Computed values

Compound & Case & Method & Remark & Thermodynamically stable charge state for all Fermi levels in the gap of amorphous InGaZnO4 [e] \\
\hline
carbon substituting for oxygen near the interface of amorphous Al2O3 on amorphous InGaZnO4 & 2.8 angstroms inside the InGaZnO4 (amorphous) from interface 1 & HISS & one site in one model; shallow levels aren't counted; includes a wider rearrangement of the stack & 4 \\
tin substituting for gallium near the interface of amorphous SiO2 on amorphous InGaZnO4 & 2.6 angstroms inside the InGaZnO4 (amorphous) from interface 1 & HSE06 hybrid DFT & one site in one model; shallow levels aren't counted & 1 \\